Calculated properties

r²SCAN+rVV10 gives YScI6 [C2] a nearest neighbours (Sc–I) of 2.89 Å and a nearest neighbours (Y–I) of 3.01 Å. r²SCAN+rVV10 predicts that Ag₂RuBr₄F₂ [#12] has a nearest neighbours (Ru–F) of 1.88 Å, a nearest neighbours (Ru–Br) of 2.49 Å and a nearest neighbours (Ag–Br) of 2.81 Å. r²SCAN+rVV10 gives C13H19NO3 [P21] a nearest neighbours (H–O) of 0.98 Å, a nearest neighbours (C–H) of 1.08 Å, a nearest neighbours (C–O) of 1.36 Å, a nearest neighbours (C–C) of 1.38 Å and a nearest neighbours (C–N) of 1.45 Å. r²SCAN gives TmNi₂Al₃ [#191] a nearest neighbours (Ni–Al) of 2.46 Å and a nearest neighbours (Tm–Ni) of 2.78 Å. r²SCAN+rVV10 gives La₄Bi₂SbN₂ [#12] a nearest neighbours (La–N) of 2.20 Å, a nearest neighbours (La–Sb) of 3.23 Å and a nearest neighbours (Bi–Sb) of 3.29 Å. r²SCAN gives SmPuN₂Br [#11] a nearest neighbours (Pu–N) of 2.13 Å, a nearest neighbours (Sm–N) of 2.32 Å and a nearest neighbours (Sm–Br) of 3.15 Å. r²SCAN+rVV10 predicts that Sr4InBi8 [Pmm2] has a nearest neighbours (In–Bi) of 2.97 Å, a nearest neighbours (Bi–Bi) of 3.18 Å, a nearest neighbours (Sr–Bi) of 3.41 Å and a nearest neighbours (Sr–In) of 3.67 Å. r²SCAN predicts that Ca₂Ir₂ZnAl₃ [#8] has a nearest neighbours (Ir–Al) of 2.49 Å, a nearest neighbours (Ir–Zn) of 2.57 Å and a nearest neighbours (Ca–Ir) of 2.90 Å. r²SCAN gives LaY₂Co₉ [#166] a nearest neighbours (Co–Co) of 2.35 Å, a nearest neighbours (Y–Co) of 2.94 Å and a nearest neighbours (La–Co) of 2.98 Å. r²SCAN+U predicts that Tl₂UBr₂Cl₄ [#12] has a nearest neighbours (U–Cl) of 2.62 Å, a nearest neighbours (U–Br) of 2.82 Å and a nearest neighbours (Tl–Br) of 3.32 Å. r²SCAN predicts that Sc4ZrRu5 [P4/mmm] has a nearest neighbours (Sc–Ru) of 2.75 Å and a nearest neighbours (Zr–Ru) of 2.77 Å. r²SCAN predicts that HfMnNi₆ [#194] has a nearest neighbours (Ni–Ni) of 2.41 Å, a nearest neighbours (Mn–Ni) of 2.56 Å and a nearest neighbours (Hf–Ni) of 2.57 Å. r²SCAN predicts that PaFeSi [#63] has a nearest neighbours (Fe–Si) of 2.34 Å and a nearest neighbours (Pa–Fe) of 2.42 Å. r²SCAN predicts that Sr₂AgGa₅ [#63] has a nearest neighbours (Ga–Ga) of 2.59 Å, a nearest neighbours (Ag–Ga) of 2.62 Å, a nearest neighbours (Sr–Ga) of 3.20 Å and a nearest neighbours (Sr–Ag) of 3.33 Å. r²SCAN predicts that TlCeF₅ [#71] has a nearest neighbours (Ce–F) of 2.10 Å and a nearest neighbours (Tl–F) of 2.70 Å. r²SCAN gives V10Si6B [P-31m] a nearest neighbours (V–B) of 2.12 Å, a nearest neighbours (V–V) of 2.41 Å and a nearest neighbours (V–Si) of 2.47 Å. r²SCAN+rVV10 predicts that Rb₂HI [#166] has a nearest neighbours (Rb–H) of 3.13 Å and a nearest neighbours (Rb–I) of 3.58 Å. r²SCAN gives LiAg₄F₅ [#79] a nearest neighbours (Li–F) of 1.98 Å and a nearest neighbours (Ag–F) of 2.36 Å. r²SCAN+rVV10 gives As₈Se₃ [#166] a nearest neighbours (As–As) of 2.51 Å and a nearest neighbours (As–Se) of 2.61 Å. r²SCAN predicts that Hf₆Co₇Ga₁₆ [#225] has a nearest neighbours (Co–Ga) of 2.44 Å and a nearest neighbours (Hf–Ga) of 2.73 Å. r²SCAN predicts that Ba₄Pd₂Si₂₁ [#40] has a nearest neighbours (Si–Si) of 2.35 Å, a nearest neighbours (Pd–Si) of 2.37 Å and a nearest neighbours (Ba–Si) of 3.27 Å. r²SCAN predicts that ScNb₆Sn₅ [#166] has a nearest neighbours (Nb–Nb) of 2.81 Å, a nearest neighbours (Nb–Sn) of 2.89 Å and a nearest neighbours (Sc–Sn) of 2.89 Å. r²SCAN predicts that Sr₂Rh₃PtGa₄ [#115] has a nearest neighbours (Rh–Ga) of 2.51 Å, a nearest neighbours (Pt–Ga) of 2.52 Å and a nearest neighbours (Sr–Ga) of 3.28 Å. r²SCAN gives La₂Rh₂Ga [#64] a nearest neighbours (Rh–Ga) of 2.55 Å and a nearest neighbours (La–Rh) of 2.96 Å.